Calculated properties

bare Pd(111), Br atom (bonded to 3 Pd of the surface) of reacted HBr (split into Br (on Pd) and H (on Pd)), coverage 0.95 per nm² / r²SCAN+rVV10 (remark: other products may be lower) / Br–Pd bond length to the surface: 2.54 Å / vertical distance above the highest heavy atom of the adsorbate-free surface: 1.9 Å